We ran MACE-MPA-0 (machine-learned potential) on Hg2MnZnS2Se2 (space group P1) (biaxially strained by +3% in the (001) plane) and found that its average volume per atom is 26.6 A^3/atom.
When TiRhNi2 (space group I4/mmm) (at 4.5 GPa) is calculated with DFT-PBEsol, the lowest zone-center optical phonon frequency (negative if imaginary) is 180.8 cm^-1.